DFT results

[LDA on PBEsol geometries] Al1 Ni1 (space group Pm-3m), carbon atoms inserted at random interstitial positions, 6.1 per 100 lattice sites, begun on the site that a learned potential chose (remark: the interstitials may not be on their most stable site; many interstitials left their starting site): change in energy per interstitial if begun instead on the site that a DFT search chose = -0.03 eV